Calculated properties

| crystal | symmetry | case | theory | result |
|---|---|---|---|---|
| ordered In0.125Al0.875N | #8 | N 1s XPS peak, reference: TiN, in space group 225 | r²SCAN | EB referred to the valence-band maximum (VBM) 394.92 eV; binding energy shift ΔEB -2.25 eV; core-level shift in the initial-state approximation -3.65 eV; core-level shift due to final-state effects 1.39 eV |
| HfO2 | #137 | Hf 4f XPS peak, reference: hafnium, in space group 194 | r²SCAN | EB referred to the valence-band maximum (VBM) 14.19 eV; binding energy shift ΔEB -0.01 eV; core-level shift in the initial-state approximation -1.92 eV; core-level shift due to final-state effects 1.91 eV |
| sulvanite-type Cu3VSe4 | - | Se 3d5/2 XPS peak | HSE | EB referred to the valence-band maximum (VBM) 53.09 eV |
| CuInCr4S8 | F-43m | Cu 2p core level, reference: copper, in space group 225 | r²SCAN | EB referred to the valence-band maximum (VBM) 931.70 eV; binding energy shift ΔEB -1.00 eV; core-level shift in the initial-state approximation -1.64 eV; core-level shift due to final-state effects 0.63 eV |
| ordered Mg0.125Zn0.875Se | #216 | Se 3d XPS peak, reference: 2H-NbSe2, in space group 194 | r²SCAN | EB referred to the valence-band maximum (VBM) 53.32 eV; binding energy shift ΔEB 0.22 eV; core-level shift in the initial-state approximation -0.63 eV; core-level shift due to final-state effects 0.84 eV |
| Y3ScO6 | #148 | O 1s XPS peak | HSE | EB referred to the valence-band maximum (VBM) 525.96 eV |
| K2BaMnV2O8 | P-3m1 | Ba 3d core level, reference: barium, in space group 229 | r²SCAN | EB referred to the valence-band maximum (VBM) 779.90 eV; binding energy shift ΔEB -0.60 eV; core-level shift in the initial-state approximation -2.71 eV; core-level shift due to final-state effects 2.12 eV |
| half-Heusler ThNiSn | - | Sn 3d XPS peak, reference: white tin, in space group 141 | r²SCAN | EB referred to the valence-band maximum (VBM) 484.14 eV; binding energy shift ΔEB -0.76 eV; core-level shift in the initial-state approximation -1.01 eV; core-level shift due to final-state effects 0.26 eV |
| BaCu3O4 | Cmmm | Ba 3d5/2 core level | HSE | EB referred to the valence-band maximum (VBM) 774.31 eV |
| ordered GeTe0.75Se0.25 | #160 | Te 3d5/2 XPS peak | HSE | EB referred to the valence-band maximum (VBM) 569.66 eV |
| stannite-type Cu2CdGeTe4 | - | Cd 3d5/2 XPS peak | HSE | EB referred to the valence-band maximum (VBM) 402.65 eV |
| wurtzstannite Cu2ZnSnS4 | - | Cu 2p3/2 XPS peak | HSE | EB referred to the valence-band maximum (VBM) 929.48 eV |
| ordered Ga0.25Al1.75O3 | #148 | Ga 2p3/2 XPS peak | HSE | EB referred to the valence-band maximum (VBM) 1111.79 eV |
| TiNb3O6 | R-3 | Nb 3d core level, reference: niobium, in space group 229 | r²SCAN | EB referred to the valence-band maximum (VBM) 204.05 eV; binding energy shift ΔEB 1.75 eV; core-level shift in the initial-state approximation 1.12 eV; core-level shift due to final-state effects 0.63 eV |
| CaV3O8 | #12 | Ca 2p XPS peak, reference: calcium, in space group 225 | r²SCAN | EB referred to the valence-band maximum (VBM) 345.65 eV; binding energy shift ΔEB -0.55 eV; core-level shift in the initial-state approximation -3.21 eV; core-level shift due to final-state effects 2.66 eV |
| Zn2SnSiAs4 | I-4 | As 3d5/2 core level | HSE | EB referred to the valence-band maximum (VBM) 40.07 eV |
| Sr3Ga4O9 | #2 | Sr 3d5/2 XPS peak | HSE | EB referred to the valence-band maximum (VBM) 129.43 eV |
| defect chalcopyrite CdIn2Te4 | #82 | Cd 3d XPS peak, reference: cadmium, in space group 194 | r²SCAN | EB referred to the valence-band maximum (VBM) 404.65 eV; binding energy shift ΔEB -0.55 eV; core-level shift in the initial-state approximation -1.30 eV; core-level shift due to final-state effects 0.75 eV |
| Sr2Zn2Sb3 | #12 | Sr 3d5/2 XPS peak | HSE | EB referred to the valence-band maximum (VBM) 132.67 eV |
| ordered Hf0.75Ti0.25O2 | #121 | O 1s XPS peak, reference: IrO2, in space group 136 | r²SCAN | EB referred to the valence-band maximum (VBM) 527.89 eV; binding energy shift ΔEB -2.11 eV; core-level shift in the initial-state approximation -3.61 eV; core-level shift due to final-state effects 1.50 eV |
| Ba3SiO5 | #140 | Ba 3d XPS peak, reference: barium, in space group 229 | r²SCAN | EB referred to the valence-band maximum (VBM) 778.86 eV; binding energy shift ΔEB -1.64 eV; core-level shift in the initial-state approximation -3.56 eV; core-level shift due to final-state effects 1.92 eV |
| CuAlTe2 | #122 | Cu 2p3/2 XPS peak | HSE | EB referred to the valence-band maximum (VBM) 930.01 eV |
| FeSi-type RuGe | - | Ru 3d XPS peak, reference: ruthenium, in space group 194 | r²SCAN | EB referred to the valence-band maximum (VBM) 279.68 eV; binding energy shift ΔEB -0.32 eV; core-level shift in the initial-state approximation -0.55 eV; core-level shift due to final-state effects 0.23 eV |
| ordered Ga0.25Al0.75N | #31 | Ga 2p XPS peak, reference: gallium, in space group 64 | r²SCAN | EB referred to the valence-band maximum (VBM) 1115.32 eV; binding energy shift ΔEB -1.08 eV; core-level shift in the initial-state approximation -2.70 eV; core-level shift due to final-state effects 1.62 eV |